Simulation summary

Within r2SCAN, Pt₆B (space group Fddd, no. 70) is found to have a real part of the dielectric function at 633 nm of -13 and an imaginary part of the dielectric constant at a wavelength of 633 nm of 18.
Pd₃Au₃In (space group R-3m, no. 166) was studied in r2SCAN, where its real part of the dielectric function at 633 nm equals -8.7 and its imaginary part of the dielectric constant at a wavelength of 633 nm equals 17.
Mg₄Zn₃Sn (space group P4/mmm, no. 123) was studied in r2SCAN, where its real part of the dielectric function at 633 nm equals -23 and its imaginary part of the dielectric constant at a wavelength of 633 nm equals 21.
Hf2Ni7 (space group C2/m) was studied in r2SCAN, where its real part of the dielectric function at 633 nm equals -6.8 and its imaginary part of the dielectric constant at a wavelength of 633 nm equals 25.
Within r2SCAN, LaNi₂Au₃ (space group Imm2, no. 44) is found to have a real part of the dielectric function at 633 nm of -3.0 and an imaginary part of the dielectric constant at a wavelength of 633 nm of 20.
Within r2SCAN, Ag₄In₂Al (space group Cm, no. 8) is found to have a real part of the dielectric function at 633 nm of -22 and an imaginary part of the dielectric constant at a wavelength of 633 nm of 20.
La₂Pd₄CuGe₃ (space group P-4m2, no. 115) was studied in r2SCAN, where its real part of the dielectric function at 633 nm equals -1.5 and its imaginary part of the dielectric constant at a wavelength of 633 nm equals 12.
Li₂Au₂GaGe (space group P-6m2, no. 187) was studied in r2SCAN, where its real part of the dielectric function at 633 nm equals -9.6 and its imaginary part of the dielectric constant at a wavelength of 633 nm equals 18.
Within r2SCAN, Y₃Rh₂PtZn₃ (space group P-62m, no. 189) is found to have a real part of the dielectric function at 633 nm of -2.5 and an imaginary part of the dielectric constant at a wavelength of 633 nm of 18.
Y₂NbIr₃ (space group P6₃/mmc, no. 194) was studied in r2SCAN, where its real part of the dielectric function at 633 nm equals 4.5 and its imaginary part of the dielectric constant at a wavelength of 633 nm equals 23.
Within r2SCAN, YAg8In3 (space group P3m1) is found to have a real part of the dielectric function at 633 nm of -22 and an imaginary part of the dielectric constant at a wavelength of 633 nm of 18.
Hf₂RuAu₆ (space group C2/m, no. 12) was studied in r2SCAN, where its real part of the dielectric function at 633 nm equals 5.9 and its imaginary part of the dielectric constant at a wavelength of 633 nm equals 21.
VNiRh₂ (space group P4/mmm, no. 123) was studied in r2SCAN, where its real part of the dielectric function at 633 nm equals -13 and its imaginary part of the dielectric constant at a wavelength of 633 nm equals 55.
Within r2SCAN, Y₄PdPS₂ (space group P2/m, no. 10) is found to have a real part of the dielectric function at 633 nm of 5.7 and an imaginary part of the dielectric constant at a wavelength of 633 nm of 6.0.
Within r2SCAN, GdZnIn (space group P63/mmc) is found to have a real part of the dielectric function at 633 nm of 0.83 and an imaginary part of the dielectric constant at a wavelength of 633 nm of 19.
Within r2SCAN, Ti2NiB2 (space group P4/mbm) is found to have a real part of the dielectric function at 633 nm of 13 and an imaginary part of the dielectric constant at a wavelength of 633 nm of 20.
Within r2SCAN, FeCo₃Al₂ (space group P4/mmm, no. 123) is found to have a real part of the dielectric function at 633 nm of 4.9 and an imaginary part of the dielectric constant at a wavelength of 633 nm of 23.
Within r2SCAN, MgAuIn (space group F-43m, no. 216) is found to have a real part of the dielectric function at 633 nm of -17 and an imaginary part of the dielectric constant at a wavelength of 633 nm of 5.4.
ordered In₀.₂₅Ga₀.₇₅ (space group Cmcm, no. 63) was studied in r2SCAN, where its real part of the dielectric function at 633 nm equals -51 and its imaginary part of the dielectric constant at a wavelength of 633 nm equals 32.
Within r2SCAN, TaCoGa2 (space group P4/mmm) is found to have a real part of the dielectric function at 633 nm of -1.6 and an imaginary part of the dielectric constant at a wavelength of 633 nm of 21.
Within r2SCAN, ReB2-type RuB2 (space group P63/mmc) is found to have a real part of the dielectric function at 633 nm of 11 and an imaginary part of the dielectric constant at a wavelength of 633 nm of 21.
CaAu7 (space group Fm-3m) was studied in r2SCAN, where its real part of the dielectric function at 633 nm equals -14 and its imaginary part of the dielectric constant at a wavelength of 633 nm equals 11.
BaCuIn2 (space group Cmcm) was studied in r2SCAN, where its real part of the dielectric function at 633 nm equals -0.41 and its imaginary part of the dielectric constant at a wavelength of 633 nm equals 17.
Within r2SCAN, Sr₂Rh₂Ga (space group Immm, no. 71) is found to have a real part of the dielectric function at 633 nm of 1.6 and an imaginary part of the dielectric constant at a wavelength of 633 nm of 13.
LaNiPO (space group P4/nmm, no. 129) was studied in r2SCAN, where its real part of the dielectric function at 633 nm equals 3.7 and its imaginary part of the dielectric constant at a wavelength of 633 nm equals 4.7.
TaTe2 (space group Pnma) was studied in r2SCAN+rVV10, where its real part of the dielectric function at 633 nm equals 5.1 and its imaginary part of the dielectric constant at a wavelength of 633 nm equals 9.4.
Within r2SCAN, PdPtSi₂ (space group P2₁/m, no. 11) is found to have a real part of the dielectric function at 633 nm of 6.0 and an imaginary part of the dielectric constant at a wavelength of 633 nm of 15.
Within r2SCAN, ordered Ba₀.₅Sr₀.₅InSn (space group P6₃/mmc, no. 194) is found to have a real part of the dielectric function at 633 nm of 11 and an imaginary part of the dielectric constant at a wavelength of 633 nm of 26.
Within r2SCAN, Mg₂Ni₁₂P₇ (space group P-3, no. 147) is found to have a real part of the dielectric function at 633 nm of -1.4 and an imaginary part of the dielectric constant at a wavelength of 633 nm of 17.
Within r2SCAN, RhAu₂Zn₅ (space group I4/mmm, no. 139) is found to have a real part of the dielectric function at 633 nm of -8.7 and an imaginary part of the dielectric constant at a wavelength of 633 nm of 15.
HfZr2IrCu2Al3 (space group Amm2) was studied in r2SCAN, where its real part of the dielectric function at 633 nm equals 1.3 and its imaginary part of the dielectric constant at a wavelength of 633 nm equals 22.
Within r2SCAN, MgZr3Ru2 (space group P4/mmm) is found to have a real part of the dielectric function at 633 nm of -4.6 and an imaginary part of the dielectric constant at a wavelength of 633 nm of 27.